Formula & Case & Theory & Remark & Result \\
\hline
amorphous InGaZnO4 of low density (4.75 g/cm³) & Ga atom (bonded to 4 O; 2.68 Å from the defect) at an O vacancy (charge 0; the missing O was bonded to 1 In and 2 Ga; nearest metals Ga at 1.5 Å, In at 1.9 Å, Ga at 2.7 Å, Zn at 3.2 Å and Zn at 3.3 Å) & r2SCAN & not checked against measurements; a learned potential made the glass; with the core hole its sign may differ & initial-state Ga 1s core-level binding energy shift relative to the Ga average in the defect-free film 0.29 eV; ΔE_B(Ga 1s, initial state) with respect to the same site in the defect-free cell 0.23 eV \\
gas-phase reaction MoCpMe(CO)3 + NH3 → MoCp(NH2)(CO)3 + CH4 & - & transition-state theory on ωB97M(2)//PBE0-D3(BJ) & not checked against measurements; the barrier from the reactants' complex may be much higher & log10(k_obs/s⁻¹) under pseudo-first-order conditions, 100 Pa co-reactant, 200 °C -23.5; log10(k_obs/s⁻¹) under pseudo-first-order conditions, 100 Pa co-reactant, 300 °C -18.8; log10(k_obs/s⁻¹) under pseudo-first-order conditions, 100 Pa co-reactant, 400 °C -15.5 \\
amorphous SiO2 surface with Si-CH3 species at an areal density of 4.1 nm⁻² & reacted ZrCl4 (split into Cl3Zr (on O) and Cl (on Si)), coverage 0.69 per nm² & r²SCAN on r²SCAN+rVV10 geometries & one small patch, and a learned potential made the glass; other products may be lower & E_vac(with adsorbate) − E_vac(without adsorbate) 0.65 eV \\
gaseous ZrClBr3⁺ & doublet, cation of: tribromochlorozirconium & ωB97X-D3(BJ) & - & Zr–Cl separation 2.263 angstrom; shortest Zr–Br bond length (central atom to ligand) 2.403 angstrom; longest center-to-ligand Zr–Br distance 2.533 angstrom; smallest angle subtended at zirconium by two bonded bromine atoms 70 degrees; largest Br–Zr–Br bond angle 116 degrees; minimum bond angle θ(Br–Zr–Cl) 115 degrees \\